First-principles data

Formula	Space group	Case	Theory	Remark	Result
IrCoSr3O6	R-3c	neutral Co vacancy (V_Co), periodic cell with 44 atoms	GGA-PBEsol	doubtful: the run may have ended in a false, metastable or unconverged electronic or spin state	near-Fermi-level density of states (DOS, window half-width ≈ 0.4 eV) 0.533 states/eV per atom; electron spin polarization in an energy window around E_F -43.00 %; total spin magnetic moment of the cell 14.5 Bohr magnetons; maximum local spin moment 2.630 Bohr magnetons
ThNCl(100) surface	P4/nmm	12.1 Å thick film	HSE12+SOC	doubtful: it includes the strain energy of another functional's geometry	surface energy 0.9 J m-2
Ga3ZnY4	Imm2	-	GGA-PBEsol	-	near-Fermi-level density of states (DOS, window half-width ≈ 0.2 eV) 0.968 states/eV per atom
CoPdO3	R-3	neutral Pd vacancy, 40-atom cell, from the pure elements	SCAN+rVV10	doubtful: it includes the strain energy of another functional's geometry	formation energy 0.0 eV
ZrNbW4Cr2N4	I4mm	-	OFR2	doubtful: it includes the strain energy of another functional's geometry	enthalpy of mixing ΔH_mix from the P4mm end members NbW2CrN2 and ZrW2CrN2 0.063 meV/atom
Zn3Ni12Ge	Im-3m	-	MACE-MPA-0 (machine-learned potential)	-	polycrystalline shear wave velocity 2.741 km/s; Debye temperature from elastic constants 405.7 K
CrMo2VO6	R3	neutral Mo interstitial (Mo_i), periodic cell with 40 atoms	PBEsol+U	doubtful: the moment doesn't fit the electron count, so bands are partly filled on this k-mesh	total spin magnetic moment of the cell 3.557 Bohr magnetons; maximum local spin moment 2.661 Bohr magnetons
AgSbTe	C2/m	-	PET-OMat-S (machine-learned potential)	-	bulk elastic modulus 28 GPa
In2Te(100) surface	Cmcm	6.5 Å thick film	r²SCAN+SOC	-	computed bandgap energy 0.0 eV
V2RuBaO8	P-3m1	Ta substitutional on vanadium (Ta_V), 1-in-6 replacement	r²SCAN	doubtful: the average over energy may be far from the value at the Fermi level itself, and can even change the other way	near-Fermi-level density of states (DOS, window half-width ≈ 0.4 eV) 0.191 states/eV per atom; electron spin polarization in an energy window around E_F -98.45 %
ThCs2H2S4(110) surface	P-1	9.8 Å thick film	r²SCAN+SOC	-	computed bandgap energy 3.0 eV
Bi2Se3(100) surface	P2_1/m	7.2 Å thick film	mBEEF	-	conduction band minimum below the vacuum level 4.6 eV
InCo2Nb2(100) surface	P4/mbm	10.5 Å thick film	HSE	-	near-Fermi-level density of states (DOS, window half-width ≈ 0.2 eV) 0.546 states/eV per atom
Co2Se3	-	(0001) film, about 10 Å thick, with Fe for the outermost Co	GGA-PBEsol	-	electron spin polarization in an energy window around E_F -17.30 %
VNbTaN3	P3m1	-	PBEsol+DMFT	-	largest persistent d-electron local moment in the paramagnet 0.039 Bohr magnetons; largest instantaneous d-shell moment m_inst 1.685 Bohr magnetons
GaNi6Ta	P-6m2	neutral Ni vacancy (V_Ni) (site 1 of 2), periodic cell with 24 atoms	GGA-PBEsol	-	near-Fermi-level density of states (DOS, window half-width ≈ 0.4 eV) 0.628 states/eV per atom